r2SCAN run on wadsleyite (Mg2SiO4) (Imma), (120) surface finished: E_surf = 1.7 J/m2
rev-vdW-DF2 run on orthorhombic Y₃C (Immm) finished: ΔHf = -0.2 eV per atom